{"compound": "ZrNbNi", "space_group": "P21/m", "method": "r2SCAN", "spectral width of the indefinite-permittivity range [eV]": 0.00, "mean interband ε″ (800–2500 nm)": 53}
{"compound": "RbK2SbCl6", "space_group": "R3", "method": "r²SCAN+rVV10 shifted to the HSE06 gap", "long-wavelength index of refraction": 1.74, "ion-clamped dielectric constant": 3.04, "n(589 nm)": 1.80, "birefringence Δn at long wavelengths": 0.019, "Δn(589 nm)": 0.021, "Abbe number (νd)": 19}
{"compound": "C12H8Cl3NO2S", "space_group": "P-1", "method": "r²SCAN+rVV10", "mean C Bader volume [Å³]": 10.6, "mean H Bader volume [Å³]": 5.7, "mean O Bader volume [Å³]": 17.9, "mean N Bader volume [Å³]": 13.5, "mean S Bader volume [Å³]": 5.5, "mean Cl Bader volume [Å³]": 30.2}
{"compound": "MnAlSi", "space_group": "P4/nmm", "method": "r2SCAN", "volume per atom [Å3/atom]": 13.9}
{"compound": "Cs4Mg2PbSn", "space_group": "Amm2", "method": "r2SCAN", "volume per atom [Å3/atom]": 48.5}
{"compound": "ZrTaC2", "space_group": "R-3m", "method": "r2SCAN", "mean interband ε″ (800–2500 nm)": 14}
{"compound": "Na4La3BiS8", "space_group": "R-3m", "method": "r²SCAN shifted to the HSE06 gap with spin–orbit coupling", "photon energy at which the direct absorption coefficient reaches 1 μm⁻¹ [eV]": 3.09, "calculated absorption onset relative to the band gap [eV]": 0.29, "photon energy at which the direct absorption coefficient reaches 10 μm⁻¹ [eV]": 3.09, "coefficient of direct absorption for 589 nm light [per μm]": 0.00, "ideal solar conversion efficiency of a 0.5 micron thick PV cell without phonon-assisted absorption [%]": 3.2}
{"compound": "Ba4AsS2Br", "space_group": "P2/m", "method": "r²SCAN+rVV10", "Br NQCC (absolute value) [MHz]": 30.4, "highest zero-field quadrupole resonance frequency of the Br nuclei [MHz]": 15.2}
{"compound": "Cs2TiF5", "space_group": "Pmmm", "method": "r²SCAN+U", "mean atoms-in-molecules (AIM) charge on Cs [e]": 0.93, "mean atoms-in-molecules (AIM) charge on Ti [e]": 2.19, "mean atoms-in-molecules (AIM) charge on F [e]": -0.81}
{"compound": "HoYCu2O4", "space_group": "P-3m1", "method": "r2SCAN", "remark": "4f levels left out", "calculated bandgap energy [eV]": 2.97}
{"compound": "MoNiPt6", "space_group": "P4/mmm", "method": "r2SCAN", "DOS(EF) [per eV per atom]": 0.90}
{"compound": "Co2Pd2AsP", "space_group": "P4mm", "method": "r2SCAN", "400–700 nm absorption cross section per volume of a sphere in water in the small-particle limit [μm²/μm³]": 14, "700–1350 nm absorption cross section per volume of a sphere in water in the small-particle limit [μm²/μm³]": 5.2}
{"compound": "NiRh6Ga", "space_group": "C2/m", "method": "r2SCAN", "incompressibility [GPa]": 248}
{"compound": "KAc2I7", "space_group": "Cmmm", "method": "r²SCAN+rVV10", "energy above the ground-state hull [meV atom⁻¹]": 143, "energy of cohesion [eV per atom]": 3.55, "ρ [g/cm3]": 4.29, "spin-orbit-corrected formation energy per atom [eV per atom]": -1.653}
{"compound": "Rb4CuAuP2", "space_group": "C2/m", "method": "r²SCAN+rVV10 shifted to the HSE06 gap", "calculated absorption onset relative to the band gap [eV]": 0.53, "photon energy at which the direct absorption coefficient reaches 10 μm⁻¹ [eV]": 2.47, "coefficient of direct absorption for 589 nm light [per μm]": 0.51, "ideal solar conversion efficiency of a 0.5 micron thick PV cell without phonon-assisted absorption [%]": 19.2}
{"compound": "C7H6N2S2", "space_group": "P21/c", "method": "r²SCAN+rVV10", "electron effective mass me* along the b direction [m₀]": 1.6, "electron effective mass along a direction 21° from [100] [m₀]": 3.6, "effective mass of electrons at an angle of 16° to [101] [m₀]": 6.3}
{"compound": "TiCoNiRh", "space_group": "Pmmm", "method": "r2SCAN", "Ti 3d orbital occupancy per atom": 2.9, "mean energy of the filled titanium 3d states measured from the Fermi level [eV]": -2.53, "Co 3d orbital occupancy per atom": 7.7, "mean energy of the filled cobalt 3d states measured from the Fermi level [eV]": -2.41, "Ni 3d orbital occupancy per atom": 8.8, "mean energy of the filled nickel 3d states measured from the Fermi level [eV]": -1.94}
{"compound": "InZrSeS", "space_group": "R3m", "method": "r2SCAN", "PDOS(EF) of indium 5s orbitals per eV per atom of In": 0.080, "PDOS(EF) of indium 5p orbitals per eV per atom of In": 0.75, "PDOS(EF) of zirconium 4d orbitals per eV per atom of Zr": 0.88, "PDOS(EF) of selenium 4p orbitals per eV per atom of Se": 0.10, "PDOS(EF) of sulfur 3p orbitals per eV per atom of S": 0.11}
{"compound": "BSCCO-2212 (Sr2CaBi2Cu2O8)", "space_group": "Ccc2", "method": "r²SCAN+rVV10", "volume per atom [Å3/atom]": 14.9}
{"compound": "C8H18Cl2N6O4Pt", "space_group": "P-1", "method": "r²SCAN+rVV10 shifted to the HSE06 gap", "photon energy at which the direct absorption coefficient reaches 1 μm⁻¹ [eV]": 5.06, "calculated absorption onset relative to the band gap [eV]": 0.50, "photon energy at which the direct absorption coefficient reaches 10 μm⁻¹ [eV]": 5.16, "coefficient of direct absorption for 589 nm light [per μm]": 0.00, "ideal solar conversion efficiency of a 0.5 micron thick PV cell without phonon-assisted absorption [%]": 0.0}
{"compound": "Rh2AgZn3", "space_group": "Cmmm", "method": "r2SCAN", "Rh 4d orbital occupancy per atom": 8.8, "mean energy of the filled rhodium 4d states measured from the Fermi level [eV]": -2.24, "Ag 4d orbital occupancy per atom": 9.8, "mean energy of the filled silver 4d states measured from the Fermi level [eV]": -5.60, "Zn 3d orbital occupancy per atom": 10, "mean energy of the filled zinc 3d states measured from the Fermi level [eV]": -7.29}
{"compound": "Sr3LaPd8", "space_group": "R3m", "method": "r2SCAN", "NN Pd–Pd separation [Å]": 2.76, "nearest-neighbour Sr–Pd distance [Å]": 3.21, "nearest-neighbour La–Pd distance [Å]": 3.23}
{"compound": "Y4CuO7", "space_group": "C2/m", "method": "r2SCAN", "elastic tensor component C44 [GPa]": 32.4, "elastic tensor component C55 [GPa]": 67.5, "elastic tensor component C66 [GPa]": 129, "elastic tensor component C15 [GPa]": -13.4, "elastic tensor component C25 [GPa]": -24.5, "elastic tensor component C35 [GPa]": 37.2}
{"compound": "AgNiTe2", "space_group": "R-3m", "method": "r2SCAN", "interband part of Im ε(ω) at a photon energy of 0.5 eV": 56, "interband part of Im ε(ω) at a photon energy of 0.75 eV": 50, "interband part of Im ε(ω) at a photon energy of 1 eV": 30, "interband part of Im ε(ω) at a photon energy of 1.25 eV": 20, "interband part of Im ε(ω) at a photon energy of 1.5 eV": 15, "interband part of Im ε(ω) at a photon energy of 2 eV": 11}